DFT results

- amorphous HfO2 on amorphous Al2O3, O atom (bonded to 1 Al at 1.75 Å and 2 Hf at 2.01 to 2.56 Å; 3.1 Å from the defect's centre; 1.3 Å into the amorphous Al2O3 from the interface) at an O vacancy (charge 0; 0.5 Å into the amorphous Al2O3 from the interface) in a stack: r²SCAN ΔSCF on HSE06 geometries (remark: atoms' shifts narrowly missed their lab check; one small model of the interface) core-level O 1s binding-energy shift (relative to the same atom without the defect) -0.25 eV
- amorphous Al2O3 with 7.2 OH per nm², O atom (bonded to C) of intact adsorbed CoCp(CO)2, coverage 0.90 per nm²: HSE06 ΔSCF on r²SCAN+rVV10 geometries (remark: not checked against measurements; one small patch, and a learned potential made the glass; the surface is metastable, as it has a lower form) core-level O 1s binding-energy shift (relative to O bonded to C in gaseous CoCp(CO)2) 0.11 eV
- Si4O5N2/Si(001) stack, O atom (bonded to 2 Si at 1.62 to 1.67 Å with an angle of 129°; 1.9 Å from the defect's centre; 5.2 Å into the amorphous Si4O5N2 from the interface) at a Si dangling bond (backed by two N and one O) with added F (charge 0; 4.1 Å into the amorphous Si4O5N2 from the interface) in a stack: PBEsol ΔSCF on HSE06 geometries (remark: atoms' shifts narrowly missed their lab check; one small model of the interface) core-level O 1s binding-energy shift (relative to the mean line inside the amorphous Si4O5N2 without the defect) 0.50 eV, initial-state part of the O 1s shift (relative to the mean line inside the amorphous Si4O5N2 without the defect) 0.51 eV, final-state (screening) part of the O 1s shift (relative to the mean line inside the amorphous Si4O5N2 without the defect) -0.01 eV
- amorphous HfO2 on amorphous InGaZnO4, O atom (bonded to 1 H at 0.97 Å and 2 In at 2.11 to 2.14 Å; bonded to the added H; 5.0 Å into the amorphous InGaZnO4 from the interface) at interstitial H (charge +1; 5.8 Å into the amorphous InGaZnO4 from the interface) in a stack: HSE06 ΔSCF (remark: atoms' shifts narrowly missed their lab check; one small model of the interface; includes a wider rearrangement of the stack) core-level O 1s binding-energy shift (relative to the same atom without the defect) 1.95 eV
- amorphous HfO2 film on amorphous InGa3Zn2O8, O atom (bonded to 1 Ga at 1.75 Å, 1 Zn at 2.00 Å and 1 In at 2.08 Å; 3.0 Å from the defect's centre; 1.8 Å into the amorphous InGa3Zn2O8 from the interface) at an O vacancy with added F (charge +1; 0.8 Å into the amorphous InGa3Zn2O8 from the interface) in a stack: PBEsol ΔSCF on HSE06 geometries (remark: atoms' shifts narrowly missed their lab check; one small model of the interface; includes a wider rearrangement of the stack) core-level O 1s binding-energy shift (relative to the same atom without the defect) 0.38 eV, initial-state part of the O 1s shift (relative to the same atom without the defect) 0.30 eV, final-state (screening) part of the O 1s shift (relative to the same atom without the defect) 0.08 eV
- amorphous HfO2 film on amorphous In3GaZn2O8, O atom (bonded to 1 H at 0.97 Å, 2 Hf at 2.17 to 2.27 Å and 1 Zn at 2.22 Å; bonded to the added H; 1.2 Å into the amorphous HfO2 from the interface) at an O vacancy with added H (charge +1; 0.4 Å into the amorphous HfO2 from the interface) in a stack: HSE06 ΔSCF (remark: atoms' shifts narrowly missed their lab check; one small model of the interface; atoms move off their sites; the passivant doesn't stay bonded at the defect) core-level O 1s binding-energy shift (relative to the same atom without the defect) 2.24 eV
- amorphous multicomponent oxide with In, Ga and Zn cations in a mole ratio of 4:2:3, O atom (of a hydroxyl; neighbours Ga at 1.87 Å (which has 4 O), Zn at 1.96 Å (4 O); H at 0.999 Å; 1.0 Å from the defect) at interstitial H (charge -1; as a hydroxyl; nearest metals Ga at 2.4 Å, Zn at 2.6 Å, Zn at 2.8 Å, In at 2.9 Å and Ga at 3.0 Å): HSE06 ΔSCF on r²SCAN geometries (remark: a learned potential made the glass; metals trap two of the electrons, and in HSE06 such forms are almost never as stable as charge +1; without the cell's charged background, about 0.2 eV higher per unit of positive charge) core-level O 1s binding-energy shift (relative to its element's mean in the defect-free film) 1.88 eV
- ordered Hf0.5Zr0.5O2 (space group Pc), oxygen–hydrogen defect pair (O_i–H_i), polar orthorhombic phase, Hf and Zr in alternate (001) planes, charge +1, on the O site with 2 Zr at 2.04 to 2.16 Å and 1 Hf at 2.13 Å, atom: O with 1 O at 1.45 Å, 2 Hf at 2.10 to 2.74 Å and 2 Zr at 2.18 to 2.75 Å, bonded to the defect's own O: HSE06 ΔSCF on r²SCAN geometries (remark: such values missed their lab check) core-level O 1s binding-energy shift (relative to the same site in the perfect crystal) 2.78 eV, core-level O 1s binding-energy shift (relative to the mean over O's sites in the perfect crystal) 2.54 eV
- Al2O3/In0.5Ga0.5As(110), O atom (bonded to 2 Al at 1.79 to 1.82 Å and 1 Ga at 2.02 Å; 0.6 Å into the amorphous Al2O3 from the interface) in a stack: PBEsol ΔSCF on HSE06 geometries (remark: atoms' shifts narrowly missed their lab check; one small model of the interface; the alloy is an ordered stand-in) core-level O 1s binding-energy shift (relative to the mean line inside the amorphous Al2O3) -0.77 eV, initial-state part of the O 1s shift (relative to the mean line inside the amorphous Al2O3) 0.25 eV, final-state (screening) part of the O 1s shift (relative to the mean line inside the amorphous Al2O3) -1.02 eV
- monoclinic HfO2(010) between TiN(001) electrodes with 7.5 more O per nm², O atom (bonded to 3 Hf at 2.07 to 2.23 Å and 1 La at 2.30 Å; bonded to the added La; 4.8 Å into the monoclinic HfO2(010) from the electrode's outer plane) at La on Hf's site (3.0 Å into the monoclinic HfO2(010) from the electrode's outer plane) in a stack: LAK ΔSCF on r²SCAN geometries (remark: atoms' shifts narrowly missed their lab check; one small model of the interface; includes a wider rearrangement of the stack) core-level O 1s binding-energy shift (relative to the same atom without the defect) -0.94 eV
- HfSiO4 (space group I41/amd), vacancy of O next to a vacancy of Si, charge -2, atom: O with 2 Hf at 1.92 to 1.99 Å, 1.7 Å from the defect: r²SCAN ΔSCF (remark: such values missed their lab check) core-level O 1s binding-energy shift (relative to the perfect crystal) -3.05 eV, initial-state part of the O 1s shift (relative to the perfect crystal) -2.48 eV, final-state (screening) part of the O 1s shift (relative to the perfect crystal) -0.57 eV
- amorphous Al2O3 film on amorphous InGaZnO4, O atom (bonded to 1 Si at 1.63 Å, 1 Al at 2.03 Å and 1 Ga at 2.03 Å; bonded to the added Si; 0.9 Å into the amorphous InGaZnO4 from the interface) at Si on Ga's site with added H (charge +2; 2.2 Å into the amorphous InGaZnO4 from the interface) in a stack: PBEsol ΔSCF on HSE06 geometries (remark: atoms' shifts narrowly missed their lab check; one small model of the interface; includes a wider rearrangement of the stack) core-level O 1s binding-energy shift (relative to the mean line inside the amorphous InGaZnO4 without the defect) 1.27 eV, initial-state part of the O 1s shift (relative to the mean line inside the amorphous InGaZnO4 without the defect) 0.29 eV, final-state (screening) part of the O 1s shift (relative to the mean line inside the amorphous InGaZnO4 without the defect) 0.98 eV
- O-covered Mo(110) (0.50 ML, threefold sites, 2×1), O atom (bonded to H and C; donating an H bond to O) of intact adsorbed tBuCOOH, θ = 0.89 nm⁻²: PBEsol ΔSCF on r²SCAN+rVV10 geometries (remark: not checked against measurements) core-level O 1s binding-energy shift (relative to O bonded to H and C in gaseous tBuCOOH, after adding the adsorbate-free surface's work function) -1.50 eV
- GeO2/Ge(110) stack, O atom (bonded to 2 Ge at 1.75 Å with an angle of 120°; 5.1 Å into the amorphous GeO2 from the interface) in a stack: PBEsol ΔSCF on HSE06 geometries (remark: atoms' shifts narrowly missed their lab check; one small model of the interface) core-level O 1s binding-energy shift (relative to the mean line inside the amorphous GeO2) -0.12 eV, initial-state part of the O 1s shift (relative to the mean line inside the amorphous GeO2) -0.08 eV, final-state (screening) part of the O 1s shift (relative to the mean line inside the amorphous GeO2) -0.04 eV
- amorphous multicomponent oxide with In, Ga and Zn cations in a mole ratio of 10:1:1, O atom (neighbours In at 2.15 Å (which has 3 O), In at 2.17 Å (5 O), In at 2.19 Å (5 O), In at 2.37 Å (6 O); 2.45 Å from the defect) at an O vacancy (charge 0; the missing O was bonded to 3 In; nearest metals In at 1.5 Å, In at 1.9 Å, In at 2.6 Å, In at 3.0 Å and In at 3.5 Å): HSE06 ΔSCF on r²SCAN geometries (remark: not checked against measurements; a learned potential made the glass) core-level O 1s binding-energy shift (relative to its element's mean in the defect-free film) 0.10 eV
- monoclinic HfO2(-111) hydroxylated to 2.3 bridged and 2.3 terminal OH groups/nm², O atom (bonded to H and C; donating an H bond to O) of intact adsorbed tBuCOOH, θ = 0.76 nm⁻²: r²SCAN ΔSCF on r²SCAN+rVV10 geometries (remark: not checked against measurements; at best metastable, as a reacted form is lower) core-level O 1s binding-energy shift (relative to O bonded to H and C in gaseous tBuCOOH) -1.78 eV, initial-state part of the O 1s shift (relative to O bonded to H and C in gaseous tBuCOOH) -0.14 eV, final-state (screening) part of the O 1s shift (relative to O bonded to H and C in gaseous tBuCOOH) -1.64 eV
- amorphous InGaZnO4 (cooled at 3 K/ps), O atom (neighbours Ga at 1.83 Å (which has 4 O), In at 2.07 Å (5 O), Zn at 2.31 Å (5 O); 2.54 Å from the defect) at interstitial H (charge -1; as H on metal; nearest metals Zn at 1.6 Å, Zn at 1.8 Å, Ga at 2.8 Å, Ga at 3.0 Å and In at 3.1 Å): HSE06 ΔSCF on r²SCAN geometries (remark: not checked against measurements; a learned potential made the glass; usually not the lowest form at this charge; without the cell's charged background, about 0.2 eV higher per unit of positive charge) core-level O 1s binding-energy shift (relative to its element's mean in the defect-free film) -0.81 eV
- a-InGaO (In:Ga = 3:1), O atom (neighbours Ga at 1.89 Å (which has 5 O), In at 2.16 Å (5 O), In at 2.22 Å (6 O), In at 2.25 Å (5 O); 3.89 Å from the defect) at an O vacancy (charge +2; the missing O was bonded to 1 In and 2 Ga; nearest metals Ga at 2.1 Å, In at 2.3 Å, Ga at 2.8 Å, In at 3.4 Å and Ga at 3.4 Å): HSE06 ΔSCF on r²SCAN geometries (remark: not checked against measurements; a learned potential made the glass; includes a lasting rearrangement of the glass; without the cell's charged background, about 0.2 eV higher per unit of positive charge) core-level O 1s binding-energy shift (relative to its element's mean in the defect-free film) 0.23 eV
- a-Al2O3 on bixbyite-type In2O3(001), O atom (bonded to 3 Al at 1.79 to 1.87 Å; 4.4 Å into the amorphous Al2O3 from the interface) in a stack: r²SCAN ΔSCF on HSE06 geometries (remark: atoms' shifts narrowly missed their lab check; one small model of the interface; includes this model's interface dipole) core-level O 1s binding-energy shift (relative to the mean line inside the bixbyite In2O3) 1.68 eV
- amorphous In-Zn oxide (In:Zn = 5:1), hydroxyl's O at interstitial H (charge -1; with two electrons trapped on metals): r²SCAN ΔSCF (remark: a learned potential made the glass; without the cell's charged background, about 0.2 eV higher per unit of positive charge; most sites may ionize in a larger cell; most sites include a lasting rearrangement of the glass; most sites are probably less stable than at charge +1) core-level O 1s binding-energy shift (relative to its element's mean in the defect-free film, mean over 8 sites) 1.15 eV, core-level O 1s binding-energy shift (relative to its element's mean in the defect-free film, lowest of 8 sites) 0.44 eV, core-level O 1s binding-energy shift (relative to its element's mean in the defect-free film, highest of 8 sites) 1.52 eV
- α-cristobalite SiO2 (101) with silanol number αOH = 4.9 nm⁻² (single silanols), O atom (in C4H9Cl2HfO; bonded to C and Hf; accepting an H bond from O) of the adsorbed product of the step O-HfCl3* + tBuOH → O-HfCl2(OtBu)* + HCl (earlier: HfCl4 binds at O-H and loses Cl as HCl), θ = 0.61 nm⁻²: PBEsol ΔSCF on r²SCAN+rVV10 geometries (remark: not checked against measurements; the product may have lower forms) core-level O 1s binding-energy shift (relative to O bonded to H and C in gaseous tBuOH) -1.31 eV
- clean RuAl(110), O atom (bonded to N, and to Ru of the surface) of intact adsorbed Co(CO)3(NO), θ = 1.00 nm⁻²: PBEsol ΔSCF on r²SCAN+rVV10 geometries (remark: not checked against measurements; at best metastable, as a reacted form is lower) core-level O 1s binding-energy shift (relative to O bonded to N in gaseous Co(CO)3(NO), after adding the adsorbate-free surface's work function) -4.51 eV
- a-InGaO (In:Ga = 1:1), O atom (neighbours Ga at 1.86 Å (which has 5 O), In at 2.08 Å (5 O), In at 2.13 Å (6 O), In at 2.48 Å (6 O); 2.78 Å from the defect) at an O vacancy holding two H (charge 0; as two H on metals; the missing O was bonded to 1 In and 2 Ga; nearest metals Ga at 1.8 Å, In at 2.1 Å, Ga at 2.9 Å, Ga at 3.0 Å and Ga at 3.3 Å): LAK ΔSCF on r²SCAN geometries (remark: not checked against measurements; a learned potential made the glass; includes a lasting rearrangement of the glass) core-level O 1s binding-energy shift (relative to its element's mean in the defect-free film) -0.37 eV
- amorphous multicomponent oxide with In, Ga and Zn cations in a mole ratio of 5:1:3, hydroxyl's O at an O vacancy holding two H (charge +2): HSE06 ΔSCF on r²SCAN geometries (remark: a learned potential made the glass; without the cell's charged background, about 0.2 eV higher per unit of positive charge; some sites include a lasting rearrangement of the glass) core-level O 1s binding-energy shift (relative to its element's mean in the defect-free film, mean over 4 sites) 1.44 eV, core-level O 1s binding-energy shift (relative to its element's mean in the defect-free film, lowest of 4 sites) 0.98 eV, core-level O 1s binding-energy shift (relative to its element's mean in the defect-free film, highest of 4 sites) 1.68 eV